First-principles data

| Formula | Symmetry | System | Method | Remark | ⁶⁹Ga isotropic hyperfine coupling [MHz] | Anisotropic part (A∥ − a_iso)/2 of the ⁶⁹Ga hyperfine interaction [MHz] |
|---|---|---|---|---|---|---|
| wurtzite GaN | P63mc | Rh on Ga's site, charge 0, spin 1, about C3v symmetry, nucleus: Ga with 4 N at 1.92 to 1.95 Å, 3.22 Å from the atom with the most spin, mean of 6 alike | PBEsol on HSE06 geometries | the isotropic part lacks core polarization | 10.5 | -1.49 |